{"compound": "(101) face of α-cristobalite (SiO₂) bearing 4.9 single silanols (≡Si–OH) per square nanometre", "system": "reaction O-Al(NMe2)2* + H2O → O-Al(NMe2)(OH)* + HNMe2 (co-reactant's ligand exchange; following O-H* + Al(NMe2)3 → O-Al(NMe2)2* + HNMe2; the grafted Al is bonded to one O and one OH of the surface), 1.63 nm² cell", "method": "HSE06-D3(BJ)//r2SCAN+rVV10", "remark": "not checked against measurements; includes a rearrangement of the surface", "pre-reaction adsorption energy (negative = energetically favorable) [eV]": -0.80}
{"compound": "hydrogen-passivated (2×1) reconstruction of the silicon (001) surface, outside the reaction site", "system": "reaction PCl3(g) → PCl2* + Cl* (dissociative adsorption) at neighbouring atoms of two dimers in one row (bare Si and bare Si), 2.36 nm² cell", "method": "RPBE//r2SCAN+rVV10", "remark": "not checked against measurements", "ΔE_ads before reaction (negative if bound) [eV]": -0.14, "energy of the product relative to the separated reactants [eV]": -2.36}